formula	system	method	remark	result
H-passivated Si(110) with a single H bonded to every outermost Si atom	Ge2H6 adsorbed, 1.25 nm² cell, gas at 10 Pa	transition-state theory on optB88-vdW//r²SCAN+rVV10	not checked against measurements	log10 of the equilibrium fractional coverage by the intact molecule, ignoring reactions (250 °C) -8.7
bare W(110)	dimethylbis(methylcyclopentadienyl)hafnium adsorbed on a full inhibitor layer of bis(dimethylamino)dimethylsilane (bound by SiMe2(NMe2)2 → SiC4H12N* + C2H6N*; 1.3 per nm²), 1.48 nm² cell, gas at 10 Pa	transition-state theory on rev-vdW-DF2//r²SCAN+rVV10	not checked against measurements; with estimated vibrations	log10 of the equilibrium fractional coverage by the intact molecule, ignoring reactions (250 °C) -9.8
amorphous MoO3 with 4.1 OH per nm² (a model of molybdenum's native oxide), carrying the product of O-H* + Ru(C6H6)(chd) → O-Ru(C6H6)(chd·H)*	H2 adsorbed, 1.46 nm² cell, gas at 10 Pa	transition-state theory on rev-vdW-DF2//r²SCAN+rVV10	not checked against measurements; one patch of a glass that a learned potential made; the precursor's own reaction is doubtful	log10 of the equilibrium fractional coverage by the intact molecule, ignoring reactions (250 °C) -8.1
bare NiSi(010), in the setting Pnma, whose b is the shortest axis	MoCl5 adsorbed on a full inhibitor layer of butanethiol (bound by BuSH → C4H9S* + H*; 4.4 per nm²), less one molecule per cell,, 1.13 nm² cell, gas at 10 Pa	transition-state theory on optB88-vdW//r²SCAN+rVV10	not checked against measurements; the reference layer relaxed to a lower form; the slab has a lower form; with estimated vibrations	log10 of the equilibrium fractional coverage by the intact molecule, ignoring reactions (400 °C) -1.6
Cu (111), bare	bis(2,4-dimethylpentadienyl)ruthenium adsorbed on a full inhibitor layer of aniline (bound by aniline → C6H6N* + ½ H2; 5.4 per nm²), less one molecule per cell,, 1.48 nm² cell, gas at 10 Pa	transition-state theory on optB88-vdW//r²SCAN+rVV10	not checked against measurements; with estimated vibrations	log10 of the equilibrium fractional coverage by the intact molecule, ignoring reactions (250 °C) -8.6
hexagonal La2O3(0001) surface with a hydroxyl density of 10.0 OH/nm²	tricarbonyl(trimethylenemethane)ruthenium adsorbed on a full inhibitor layer of aniline (bound by aniline + OH* → C6H6N* + H2O; 3.3 per nm²), less one molecule per cell,, 1.20 nm² cell, gas at 10 Pa	transition-state theory on HSE06-D3(BJ)//r²SCAN+rVV10	not checked against measurements; the slab has a lower form; the surface has many forms, and lower ones may exist; with estimated vibrations	log10 of the equilibrium fractional coverage by the intact molecule, ignoring reactions (250 °C) -6.0
bare TiN(100)	tricarbonyl(trimethylenemethane)ruthenium adsorbed on a full inhibitor layer of 1,3-dimethylimidazol-2-ylidene (bound by IMe → C5H7N2* + ½ H2; 3.4 per nm²), less one molecule per cell,, 1.78 nm² cell, gas at 10 Pa	transition-state theory on optB88-vdW//r²SCAN+rVV10	not checked against measurements; with estimated vibrations	log10 of the equilibrium fractional coverage by the intact molecule, ignoring reactions (250 °C) -5.9
Mo (110), bare	(1,3-cyclohexadiene)(p-cymene)ruthenium adsorbed, 1.12 nm² cell, gas at 10 Pa	transition-state theory on r²SCAN+rVV10	crowded by its periodic images; the adsorbed molecule has a nearly broken bond	log10 of the equilibrium fractional coverage by the intact molecule, ignoring reactions (250 °C) 0.0
hydroxylated monoclinic ZrO2(-111), with 4.5 bridging OH per nm², carrying the product of Mo(C6H6)2 → Mo(C6H6)* + C6H6	H2 adsorbed, 1.33 nm² cell, gas at 10 Pa	transition-state theory on ωB97M-V//r²SCAN+rVV10	not checked against measurements; the precursor's own reaction is doubtful	log10 of the equilibrium fractional coverage by the intact molecule, ignoring reactions (250 °C) -7.6
amorphous Si3N4 slab terminated by F (4.3 per nm²) and NH (4.3 per nm²)	bis(ethylbenzene)molybdenum adsorbed, 1.16 nm² cell, gas at 10 Pa	transition-state theory on optB88-vdW//r²SCAN+rVV10	not checked against measurements; a structure isn't fully relaxed; crowded by its periodic images; one patch of a glass that a learned potential made; the slab has a lower form	log10 of the equilibrium fractional coverage by the intact molecule, ignoring reactions (250 °C) -3.3
wurtzite CoO(0001) with 5.7 bridging OH per nm² (a model of cobalt's native oxide), carrying the product of MoO2Cl2 → MoO2Cl* + Cl*	H2 adsorbed, 1.40 nm² cell, gas at 10 Pa	transition-state theory on HSE06-D3(BJ)//r²SCAN+rVV10	not checked against measurements	log10 of the equilibrium fractional coverage by the intact molecule, ignoring reactions (250 °C) -9.8
GaN(0001), with OH on three in four of the top Ga atoms and H2O on the rest	MoO2Cl2 adsorbed, 1.05 nm² cell, gas at 10 Pa	transition-state theory on ωB97M-V//r²SCAN+rVV10	not checked against measurements; includes a rearrangement of the surface; the polar slab has an unscreened field; the slab has a lower form	log10 of the equilibrium fractional coverage by the intact molecule, ignoring reactions (250 °C) -1.9
(2×2)-O/Ru(0001) with 1/4 ML of O at hcp sites	tricarbonyl(trimethylenemethane)ruthenium adsorbed on a full inhibitor layer of (dimethylamino)trimethylsilane (bound by SiMe3(NMe2) → SiC3H9* + C2H6N*; 1.1 per nm²), 1.76 nm² cell, gas at 10 Pa	transition-state theory on optB88-vdW//r²SCAN+rVV10	not checked against measurements; the inhibitors move aside, over an unknown barrier; with estimated vibrations	log10 of the equilibrium fractional coverage by the intact molecule, ignoring reactions (250 °C) -3.2
amorphous Al2O3 with 7.2×10¹⁴ OH/cm²	H2 adsorbed on a full inhibitor layer of butyl(dimethylamino)dimethylsilane (bound by SiMe2(nBu)(NMe2) + H* → SiC6H15* + C2H7N; 2.7 per nm²), 1.11 nm² cell, gas at 10 Pa	transition-state theory on optB88-vdW//r²SCAN+rVV10	r2SCAN+rVV10 missed its lab check on layers' densities and losses; one patch of a glass that a learned potential made; the slab has a lower form	log10 of the equilibrium fractional coverage by the intact molecule, ignoring reactions (250 °C) -9.1
amorphous SiO2 with 4.1 OH per nm²	HfCl4 adsorbed on a full inhibitor layer of (dimethylamino)dimethyl(octyl)silane (bound by SiMe2(nOct)(NMe2) + H* → SiC10H23* + C2H7N; 2.8 per nm²), less one molecule per cell,, 1.45 nm² cell, gas at 10 Pa	transition-state theory on r²SCAN+rVV10	not checked against measurements; one patch of a glass that a learned potential made; the reference layer relaxed to a lower form; the slab has a lower form; with estimated vibrations	log10 of the equilibrium fractional coverage by the intact molecule, ignoring reactions (250 °C) -4.2
amorphous Ta2O5 with 4.7 OH per nm², carrying the product of O-H* + MoO2(acac)2 → O-MoO2(acac)* + Hacac	H2 adsorbed, 1.27 nm² cell, gas at 10 Pa	transition-state theory on HSE06-D3(BJ)//r²SCAN+rVV10	not checked against measurements; one patch of a glass that a learned potential made; the precursor's own reaction is doubtful; the reference surface relaxed to a lower form; the slab has a lower form	log10 of the equilibrium fractional coverage by the intact molecule, ignoring reactions (250 °C) -7.6
amorphous WO3 with 4.1 OH per nm² (a model of tungsten's native oxide)	HfCl4 adsorbed on a full inhibitor layer of 3-hexyne (bound by hexyne + H* → C6H11*; 2.7 per nm²), less one molecule per cell,, 1.46 nm² cell, gas at 10 Pa	transition-state theory on rev-vdW-DF2//r²SCAN+rVV10	not checked against measurements; one patch of a glass that a learned potential made; the adsorbed precursor has a lower state, perhaps behind a barrier; with estimated vibrations	log10 of the equilibrium fractional coverage by the intact molecule, ignoring reactions (250 °C) -6.2
amorphous HfO2 with 6.7×10¹⁴ OH/cm²	trimethylgallium adsorbed on a full inhibitor layer of butanethiol (bound by BuSH + OH* → C4H9S* + H2O; 3.3 per nm²), less one molecule per cell,, 1.19 nm² cell, gas at 10 Pa	transition-state theory on HSE06-D3(BJ)//r²SCAN+rVV10	not checked against measurements; one patch of a glass that a learned potential made; with estimated vibrations	log10 of the equilibrium fractional coverage by the intact molecule, ignoring reactions (250 °C) -4.8
bare Co(0001)	tricarbonyl(trimethylenemethane)ruthenium adsorbed on a full inhibitor layer of butylphosphonic acid (bound by BuPO3H2 → PC4H10O3* + ½ H2; 5.4 per nm²), less one molecule per cell,, 1.47 nm² cell, gas at 10 Pa	transition-state theory on optB88-vdW//r²SCAN+rVV10	not checked against measurements; with estimated vibrations	log10 of the equilibrium fractional coverage by the intact molecule, ignoring reactions (250 °C) -6.2
bare cubic TaN(100), distorted	MoO2Cl2 adsorbed on a full inhibitor layer of acetic acid (bound by AcOH → C2H3O2* + ½ H2; 5.2 per nm²), less one molecule per cell,, 1.54 nm² cell, gas at 10 Pa	transition-state theory on rev-vdW-DF2//r²SCAN+rVV10	not checked against measurements; its electronic state is in doubt; the ideal slab's distortion is peculiar to this cell; with estimated vibrations	log10 of the equilibrium fractional coverage by the intact molecule, ignoring reactions (400 °C) 0.0
Rh (111), bare	tricarbonyl(trimethylenemethane)ruthenium adsorbed on a full inhibitor layer of (dimethylamino)trimethylsilane (bound by SiMe3(NMe2) → SiC5H14N* + ½ H2; 2.0 per nm²), less one molecule per cell,, 0.99 nm² cell, gas at 10 Pa	transition-state theory on r²SCAN+rVV10	not checked against measurements; crowded by its periodic images; r2SCAN+rVV10's magnetism here may be an artefact; the inhibitors move aside, over an unknown barrier; with estimated vibrations	log10 of the equilibrium fractional coverage by the intact molecule, ignoring reactions (250 °C) 0.0
Cu2O(100) with 5.6 bridging OH per nm² (a model of copper's native oxide), carrying the product of O-H* + MoO2(acac)2 → O-MoO2(acac)* + Hacac	H2 adsorbed, 1.43 nm² cell, gas at 10 Pa	transition-state theory on rev-vdW-DF2//r²SCAN+rVV10	not checked against measurements; the precursor's own reaction is doubtful	log10 of the equilibrium fractional coverage by the intact molecule, ignoring reactions (250 °C) -8.0
AlN(0001), with NH2 on three in four of the top Al atoms and NH3 on the rest, carrying the product of N-H* + MoCp2H2 → N-MoH2(C5H5)* + CpH	H2 adsorbed, 1.00 nm² cell, gas at 10 Pa	transition-state theory on rev-vdW-DF2//r²SCAN+rVV10	not checked against measurements; the polar slab has an unscreened field; the precursor's own reaction is doubtful	log10 of the equilibrium fractional coverage by the intact molecule, ignoring reactions (250 °C) -7.8
amorphous TiO2 with 4.1 OH per nm², carrying the product of Ru(acac)2(CO)2 → Ru(acac)2(CO)* + CO	H2 adsorbed, 1.46 nm² cell, gas at 10 Pa	transition-state theory on rev-vdW-DF2//r²SCAN+rVV10	not checked against measurements; one patch of a glass that a learned potential made	log10 of the equilibrium fractional coverage by the intact molecule, ignoring reactions (250 °C) -8.2
clean NiAl(110) surface	MoOCl4 adsorbed, 0.92 nm² cell, gas at 10 Pa	transition-state theory on rev-vdW-DF2//r²SCAN+rVV10	not checked against measurements	log10 of the equilibrium fractional coverage by the intact molecule, ignoring reactions (250 °C) 0.0
OH-terminated disordered RuO2 layer on Ru(0001) at 3.8 OH/nm², modelling native ruthenium oxide	MoCl5 adsorbed on a full inhibitor layer of aniline (bound by aniline + OH* → C6H6N* + H2O; 3.8 per nm²), less one molecule per cell,, 1.57 nm² cell, gas at 10 Pa	transition-state theory on r²SCAN+rVV10	not checked against measurements; one patch of a glass that a learned potential made; with estimated vibrations	log10 of the equilibrium fractional coverage by the intact molecule, ignoring reactions (400 °C) -3.2
clean (111) face of CoSi2 exposing a Si-Co-Si triple layer	MoCl5 adsorbed, 1.10 nm² cell, gas at 10 Pa	transition-state theory on rev-vdW-DF2//r²SCAN+rVV10	not checked against measurements; a lower, reacted state exists	log10 of the equilibrium fractional coverage by the intact molecule, ignoring reactions (250 °C) 0.0
Cl-terminated Si0.5Ge0.5(100)-(2×1) (one Cl per dimer atom)	GeCl4 adsorbed, 1.22 nm² cell, gas at 10 Pa	transition-state theory on optB88-vdW//r²SCAN+rVV10	not checked against measurements; one random arrangement of the alloy	log10 of the equilibrium fractional coverage by the intact molecule, ignoring reactions (250 °C) -8.7
4H-SiC(0001), with one H on each top Si atom	tetrakis(ethylmethylamido)hafnium adsorbed, 1.56 nm² cell, gas at 10 Pa	transition-state theory on optB88-vdW//r²SCAN+rVV10	not checked against measurements; on the hexagonally stacked one of this polytype's two terraces	log10 of the equilibrium fractional coverage by the intact molecule, ignoring reactions (250 °C) -7.2
hydroxylated (0001) surface of wurtzite ZnO with 5.6 bridging OH groups per nm²	tetrakis(dimethylamido)hafnium adsorbed on a full inhibitor layer of (dimethylamino)trimethylsilane (bound by SiMe3(NMe2) + H* → SiC3H9* + C2H7N; 2.8 per nm²), less one molecule per cell,, 1.44 nm² cell, gas at 10 Pa	transition-state theory on r²SCAN+rVV10	not checked against measurements; the polar slab has an unscreened field; with estimated vibrations	log10 of the equilibrium fractional coverage by the intact molecule, ignoring reactions (250 °C) -2.1